r2SCAN meta-GGA run on Ir2ZnGa [P4/mmm, No. 123], neutral antisite Zn on the Ga sublattice (Zn_Ga), 32-atom cell finished: mean density of states in a window of roughly ±0.4 eV centred on E_F = 0.299 states/eV per atom
HISS run on YZr5Zn6 [Immm, No. 71] finished: mean density of states in a window of roughly ±0.4 eV centred on E_F = 0.431 states/eV per atom
vdW-DF3-opt2 run on Mg2Ni3As [R-3m] finished: mean density of states in a window of roughly ±0.4 eV centred on E_F = 0.501 states/eV per atom
r2SCAN meta-GGA run on FePtCu3 [Cm, No. 8] finished: mean density of states in a window of roughly ±0.4 eV centred on E_F = 0.465 states/eV per atom, spin polarization near E_F = -35.49 %, largest on-site spin moment = 2.995 Bohr magnetons
GGA-PBEsol run on Sc8PdCu2 [C2/m, No. 12], neutral antisite Cu on the Sc sublattice (Cu_Sc) (site 1 of 4), 33-atom cell finished: mean density of states in a window of roughly ±0.4 eV centred on E_F = 0.971 states/eV per atom
BEEF-vdW run on Ca2Co3O8 [C2/m, No. 12] finished: mean density of states in a window of roughly ±0.4 eV centred on E_F = 0.464 states/eV per atom, spin polarization near E_F = -70.68 %, largest on-site spin moment = 0.705 Bohr magnetons
DFT-LDA run on A15 Mo3Al [Pm-3n], Co substituting for Mo, 4.17% Co finished: mean density of states in a window of roughly ±0.4 eV centred on E_F = 0.549 states/eV per atom
r2SCAN+D3(BJ) run on 2H-TaS2, Gd-for-Ta substitution (Gd_Ta), 25% Gd finished: mean density of states in a window of roughly ±0.4 eV centred on E_F = 0.482 states/eV per atom, spin polarization near E_F = 42.42 %, total magnetic moment per cell = 3.959 Bohr magnetons, largest on-site spin moment = 6.956 Bohr magnetons